r2SCAN predicts that tetragonal YOF(001) (outermost layer F, subsurface Y, from the bulk band edges) has an electron affinity of 5.5 eV.

r²SCAN with HSE06 band edges gives H<sub>i</sub> in KGaH<sub>4</sub> [No. 62] (Δμ from equilibrium with the host's decomposition products) a formation energy with Fermi level in mid gap of 0.75 eV.

r2SCAN predicts that Heusler Pd<sub>2</sub>MnSn has a magnetisation of 0.78 T and a spin polarisation at Fermi level of -10 %. Measurements on Pd2MnSn (Fm-3m) find a saturation moment per atom of 1.06 μB (L2_1).

r²SCAN with HSE06 band edges predicts that Ba vacancy in Ba6SrZr(BO3)6 [R-3] (remark: further charges may be stable) has a unpaired electrons (charge 0) of 0.00, a unpaired electrons (charge -1) of 1 and a unpaired electrons (charge -2) of 0.00.

r²SCAN+rVV10 gives InGaSeS<sub>2</sub> [No. 36] a layer thickness between outermost nuclei of 7.38 Å, a layer spacing in the crystal of 9.76 Å and a shortest contact between layers of 3.83 Å.

HSE06 predicts that V<sub>Sb</sub> in Sr<sub>2</sub>YSbO<sub>6</sub> [No. 14] has a transition level above valence band (+3/+2) of 1.04 eV, a transition level below conduction band (+3/+2) of 4.73 eV, a transition level above valence band (+2/+1) of 1.69 eV, a transition level below conduction band (+2/+1) of 4.08 eV, a transition level above valence band (+1/-1) of 1.94 eV and a transition level below conduction band (+1/-1) of 3.84 eV.

r2SCAN predicts that Heusler Pd<sub>2</sub>TiSn(111) [No. 225] (outermost layer a half-occupied layer of Sn, subsurface Pd) has a surface energy of 1.4 J/m².

HSE06 predicts that the (C<sub>O</sub>–Hf<sub>Ga</sub>) defect complex in β-Ga<sub>2</sub>O<sub>3</sub> [No. 12] (remark: C_O–Hf_Ga(+5) may not be converged; the host may rearrange around C_O–Hf_Ga(+5); C_O(+5) may not be converged) has a binding energy (positive if they attract) (Fermi level at the host's own trapped hole's level) of -2.40 eV.

r²SCAN with HSE06 band edges predicts that Sr<sub>Ag</sub> in AgZn<sub>2</sub>GaO<sub>4</sub> [No. 121] (Δμ from equilibrium with the host's decomposition products) (remark: further charges may be stable) has a formation energy with Fermi level at valence band top (charge +1) of -0.63 eV and a formation energy with Fermi level at valence band top (charge 0) of 0.99 eV.

r²SCAN+rVV10 with HSE06 band edges predicts that H<sub>i</sub> in 2H-WS<sub>2</sub> (at the allowed chemical potentials that minimize its formation energy) has a formation energy with Fermi level in mid gap of 2.36 eV.

r²SCAN with HSE06 band edges gives O<sub>i</sub> in CaAl<sub>2</sub>O<sub>4</sub> [No. 11] (remark: further charges may be stable) an emission width at 300 K (hole capture at charge -2) of 0.75 eV.

r²SCAN with HSE06 band edges predicts that V<sub>Sr</sub> in SrZr(PO<sub>4</sub>)<sub>2</sub> [No. 2] (at the allowed chemical potentials that minimize its formation energy) has a formation energy with Fermi level at valence band top (charge +4) of 4.62 eV, a formation energy with Fermi level at valence band top (charge +2) of 4.32 eV, a formation energy with Fermi level at valence band top (charge 0) of 5.09 eV, a formation energy with Fermi level at valence band top (charge -1) of 5.59 eV and a formation energy with Fermi level at valence band top (charge -2) of 7.78 eV.

r²SCAN+rVV10 predicts that Cu<sub>2</sub>Al<sub>2</sub>Te<sub>3</sub>Se(20-1) [No. 5] (outermost layer Cu, subsurface Se, from the bulk band edges) has an ionization potential of 5.0 eV.

r²SCAN with HSE06 band edges gives La on Mg's site in La2MgGeO6 [R-3] (in the growth that favours it most) a formation energy with Fermi level at valence band top (charge +1) of 0.79 eV.

DD-RSH-CAM predicts that Sc<sub>i</sub> in YScO<sub>3</sub> [No. 73] (remark: further charges may be stable) has an emission width at 300 K (hole capture at charge +2) of 0.65 eV.

r2SCAN predicts that the (0001) surface of α-quartz SiO2 [P3221] (ending in O over Si, from the bulk band edges) has an ionization potential of 10.5 eV. Experimentally, SiO2 (amorphous) has an ionisation energy of 9.4 eV.

r2SCAN gives Sr<sub>3</sub>Fe<sub>2</sub>O<sub>8</sub>(001) [No. 12] (outermost layer Sr, subsurface 2 O) a calculated gap at face of 0.33 eV.

r2SCAN predicts that orthorhombic perovskite CaIrO<sub>3</sub>(100) (outermost layer 2 O, subsurface Ca) has a surface energy of 1.5 J/m².

r²SCAN with HSE06 band edges predicts that Sr<sub>Ag</sub> in Sr<sub>2</sub>YAg<sub>5</sub>S<sub>6</sub> [No. 12] (2a site, fractional coordinates 0, 0, 0, growth limit where the defect forms most readily) (remark: further charges may be stable) has a formation energy with Fermi level at valence band top (charge +1) of 0.14 eV and a formation energy with Fermi level at valence band top (charge -1) of 4.45 eV.

r²SCAN with HSE06 band edges predicts that Li on Sr's site in Sr2CuGaO3S [P4/nmm] (site 2c at 0.25 0.25 0.18) has a transition level above valence band (0/-1) of 0.10 eV and a transition level below conduction band (0/-1) of 1.96 eV.

r2SCAN predicts that dilute F<sub>B</sub> in tetragonal Fe<sub>2</sub>B has a heat of solution at saturation of 4.53 eV, a change of volume of 7.8 Å³ per solute atom and a solute moment of 0.2 μB.

r2SCAN gives NiPd<sub>3</sub>Si<sub>4</sub>(100) [No. 11] (outermost layer a half-occupied layer of Pd, subsurface Si) a surface energy of 1.9 J/m².

r²SCAN with HSE06 band edges predicts that Sr<sub>Ag</sub> in AgZnVO<sub>4</sub> [No. 82] (Δμ from equilibrium with the host's decomposition products) (remark: further charges may be stable) has a formation energy with Fermi level at valence band top (charge +1) of -0.69 eV and a formation energy with Fermi level at valence band top (charge 0) of 2.23 eV.

r2SCAN gives Y<sub>2</sub>NiPt<sub>3</sub>Ge<sub>4</sub>(001) [No. 115] (outermost layer a half-occupied layer of Pt, subsurface Y and, on the other side, outermost layer a half-occupied layer of Pt, subsurface 2 Ge) a mean surface energy of 1.49 J/m² and a mean tensile surface stress averaged over directions of 1.7 N/m.